First-principles data

gaseous Si(CH2Ph)(OMe)3 (name: (benzyl)trimethoxysilane) was studied in G0W0@ωB97X-D3(BJ)//ωB97X-D3(BJ) (remark: not checked against measurements), where its electron binding energy of occupied level 27, numbered downward from the highest with degenerate levels taken together equals 31.6 eV.